Within PBEsol ΔSCF on r2SCAN+rVV10 geometries, a surface Hf atom (bonded to 5 F and 2 O, and to Cl of the adsorbate; 1.0 Å below the adsorbate-free surface's top heavy atom) beside intact adsorbed TaCl5 on HfO2(-111) (monoclinic, fluorinated, F coverage 18.3 nm⁻²) (coverage 0.76 per nm²) (remark: its lab check passed, but had no case like this; the surface is metastable, as it has a lower form; partly dissociated, with a bond stretched by over 18%; a bond of the surface opens; less sure, as electrons probably drifted into a level that the hole pulls down; less sure for a transition metal in a compound) is found to have a XPS chemical shift of Hf 4f7/2 from the substrate component of 1.80 eV.